Simulation summary

According to transition-state theory on HSE06-D3(BJ)//r2SCAN+rVV10, the reaction [C2H3O2]* + MoCl5 → Cl* + [C2H3O2]MoCl4 at a full inhibitor layer of acetic acid (bound by AcOH + OH* → C2H3O2* + H2O; 3.4 per nm²), less one molecule per cell, on a-SiO2 with an OH site density of 4.1 sites/nm² (A = 1.45 nm², P = 10 Pa) (remark: not checked against measurements; an unconfirmed saddle; one patch of a glass that a learned potential made; the slab has a lower form; with estimated vibrations) has a log10(r_net / s⁻¹) per site at 250 °C, competing reactions neglected of -7.7, a log10(r_net / s⁻¹) per site at 400 °C, competing reactions neglected of -6.1 and a log10(r_net / s⁻¹) per site at 550 °C, competing reactions neglected of -5.1.
At the transition-state theory on optB88-vdW//r2SCAN+rVV10 level, the reaction [C6H5N]H* + Mo(NMe2)4 → [C6H5N]Mo(NMe2)3* + HNMe2 (Mo(NMe2)4 = tetrakis(dimethylamido)molybdenum) at a full inhibitor layer of aniline (bound by aniline → C6H6N* + ½ H2; 2.6 per nm²) on bare Mo(110) (1.54 nm² cell, gas at 10 Pa) (remark: not checked against measurements; with estimated vibrations) shows a log10(r_net / s⁻¹) per site at 150 °C, competing reactions neglected of -14.5, a log10(r_net / s⁻¹) per site at 250 °C, competing reactions neglected of -12.7 and a log10(r_net / s⁻¹) per site at 350 °C, competing reactions neglected of -11.5.
At the transition-state theory on rev-vdW-DF2//r2SCAN+rVV10 level, the reaction C5H13O2Si* → C3H7* + C2H6O2Si* at a full inhibitor layer of trimethoxy(propyl)silane (bound by Si(nPr)(OMe)3 → SiC5H13O2* + CH2O* + ½ H2; 2.0 per nm²) on clean tungsten (110) surface (cell footprint 1.48 nm²) (remark: r2SCAN+rVV10 missed its lab check on layers' densities and losses; an unconfirmed saddle; the product can fall back, so it assumes a further step that takes 1 s; the products may lie far above their lowest places; with estimated vibrations) shows a log10(r_net / s⁻¹) per site at 150 °C, competing reactions neglected of -12.8, a log10(r_net / s⁻¹) per site at 250 °C, competing reactions neglected of -10.4, a log10(r_net / s⁻¹) per site at 350 °C, competing reactions neglected of -8.7 and a log10(r_net / s⁻¹) per site at 450 °C, competing reactions neglected of -7.5.
At the transition-state theory on rev-vdW-DF2//r2SCAN+rVV10 level, the reaction [C2H3O2]* + Hf(MeCp)2Me(OMe) → Me* + [C2H3O2]Hf(MeCp)2(OMe) (Hf(MeCp)2Me(OMe) = methoxo(methyl)bis(methylcyclopentadienyl)hafnium) at a full inhibitor layer of acetic acid (bound by AcOH + NH2* → C2H3O2* + NH3; 4.3 per nm²), less one molecule per cell, on amorphous Si3N4 with 4.3 NH2 and 4.3 NH per nm² (1.16 nm² cell, gas at 10 Pa) (remark: not checked against measurements; an unconfirmed saddle; its edge-sharing tetrahedra may be unusually reactive; one patch of a glass that a learned potential made; the slab has a lower form; with estimated vibrations) shows a log10(r_net / s⁻¹) per site at 150 °C, competing reactions neglected of -21.5, a log10(r_net / s⁻¹) per site at 250 °C, competing reactions neglected of -18.4 and a log10(r_net / s⁻¹) per site at 350 °C, competing reactions neglected of -16.2.
According to transition-state theory on optB88-vdW//r2SCAN+rVV10, the reaction Ru(tmm)(CO)3 → Ru(tmm)(CO)2* + CO* (Ru(tmm)(CO)3 = tricarbonyl(trimethylenemethane)ruthenium) at a full inhibitor layer of acetic acid (bound by AcOH → C2H3O2* + ½ H2; 7.6 per nm²), less one molecule per cell, on clean ruthenium (0001) surface (A = 1.57 nm², P = 10 Pa) (remark: not checked against measurements; from a constrained structure, not a true saddle; the final products' energy is unknown; the inhibitors move aside, over an unknown barrier; with estimated vibrations) has a log10(r_net / s⁻¹) per site at 150 °C, competing reactions neglected of -33.2, a log10(r_net / s⁻¹) per site at 250 °C, competing reactions neglected of -27.1 and a log10(r_net / s⁻¹) per site at 350 °C, competing reactions neglected of -22.9.
At the transition-state theory on optB88-vdW//r2SCAN+rVV10 level, the reaction O-[C5H13O2Si]* + MoO2Cl2 → O-MoOCl2(O[C5H13O2Si])* at a full inhibitor layer of trimethoxy(propyl)silane (bound by Si(nPr)(OMe)3 + H* → SiC5H13O2* + CH4O; 2.3 per nm²) on hydroxylated monoclinic ZrO2(-111) facet bearing 4.5 bridging OH groups per square nanometer (A = 1.33 nm², P = 10 Pa) (remark: not checked against measurements; from a constrained structure, not a true saddle; other bonds change too; the product can fall back, so it assumes a further step that takes 1 s; the true top may be higher; with estimated vibrations) shows a log10(r_net / s⁻¹) per site at 250 °C, competing reactions neglected of -11.5, a log10(r_net / s⁻¹) per site at 400 °C, competing reactions neglected of -12.2 and a log10(r_net / s⁻¹) per site at 550 °C, competing reactions neglected of -12.7.
At the transition-state theory on rev-vdW-DF2//r2SCAN+rVV10 level, the reaction RuCp2 → C10H9Ru* + H* (by C-H scission, on the surface's metal atoms; RuCp2 = bis(cyclopentadienyl)ruthenium) at a full inhibitor layer of butylphosphonic acid (bound by BuPO3H2 → PC4H10O3* + ½ H2; 5.6 per nm²), less one molecule per cell, on clean TiN(100) surface (A = 1.78 nm², P = 10 Pa) (remark: not checked against measurements; from a constrained structure, not a true saddle; the final products' energy is unknown; with estimated vibrations) shows a log10(r_net / s⁻¹) per site at 150 °C, competing reactions neglected of -60.2, a log10(r_net / s⁻¹) per site at 250 °C, competing reactions neglected of -48.6 and a log10(r_net / s⁻¹) per site at 350 °C, competing reactions neglected of -40.7.
At the transition-state theory on HSE06-D3(BJ)//r2SCAN+rVV10 level, the reaction O-H* + HfI4 → O-HfI3* + HI at a full inhibitor layer of (dimethylamino)trimethylsilane (bound by SiMe3(NMe2) + H* → SiC3H9* + C2H7N; 2.5 per nm²), less one molecule per cell, on a-HfO2 with an OH site density of 6.7 sites/nm² (A = 1.19 nm², P = 10 Pa) (remark: not checked against measurements; a higher saddle may lie on the way; a lower path may exist; from a constrained structure, not a true saddle; one patch of a glass that a learned potential made; the rate leaves out the wait in a deeper state, so may be far too fast; the top may be a constrained point on the way into the layer; with estimated vibrations) shows a log10(r_net / s⁻¹) per site at 150 °C, competing reactions neglected of 2.3, a log10(r_net / s⁻¹) per site at 250 °C, competing reactions neglected of 3.8 and a log10(r_net / s⁻¹) per site at 350 °C, competing reactions neglected of 3.9.
At the transition-state theory on optB88-vdW//r2SCAN+rVV10 level, the reaction Hf(NMe2)4 → Hf(NMe2)3* + NMe2* (Hf(NMe2)4 = tetrakis(dimethylamido)hafnium) at a full inhibitor layer of pyrrole (bound by pyrrole → C4H4N* + ½ H2; 4.0 per nm²) on clean copper (111) surface (A = 1.48 nm², P = 10 Pa) (remark: not checked against measurements; the inhibitors move aside, over an unknown barrier; the product can fall back, so it assumes a further step that takes 1 s; with estimated vibrations) shows a log10(r_net / s⁻¹) per site at 150 °C, competing reactions neglected of -6.9, a log10(r_net / s⁻¹) per site at 250 °C, competing reactions neglected of -9.1 and a log10(r_net / s⁻¹) per site at 350 °C, competing reactions neglected of -10.6.
At the transition-state theory on optB88-vdW//r2SCAN+rVV10 level, the reaction Mo(CO)6 → Mo(CO)5* + CO at a full inhibitor layer of isopropanol (bound by iPrOH + OH* → C3H7O* + H2O; 3.6 per nm²) on amorphous Al2O3 with 7.2 OH per nm² (1.11 nm² cell, gas at 10 Pa) (remark: not checked against measurements; a surface atom is drawn up, over an unknown barrier; from a constrained structure, not a true saddle; one patch of a glass that a learned potential made; the final products' energy is unknown; the slab has a lower form; with estimated vibrations) shows a log10(r_net / s⁻¹) per site at 150 °C, competing reactions neglected of -45.8, a log10(r_net / s⁻¹) per site at 250 °C, competing reactions neglected of -37.1 and a log10(r_net / s⁻¹) per site at 350 °C, competing reactions neglected of -31.2.
At the transition-state theory on ωB97M-V//r2SCAN+rVV10 level, the reaction butanal → C4H7O* + H* (as an enolate) on a-TiO2 with an OH site density of 4.1 sites/nm² (A = 1.46 nm², P = 10 Pa) (remark: r2SCAN+rVV10 missed its lab check on sticking probabilities; a by-product's leaving isn't counted; one patch of a glass that a learned potential made; the product can fall back, so it assumes a further step that takes 1 s; with estimated vibrations) shows a log10(r_net / s⁻¹) per site at 150 °C, competing reactions neglected of -10.1, a log10(r_net / s⁻¹) per site at 250 °C, competing reactions neglected of -10.7, a log10(r_net / s⁻¹) per site at 350 °C, competing reactions neglected of -11.3 and a log10(r_net / s⁻¹) per site at 450 °C, competing reactions neglected of -11.7.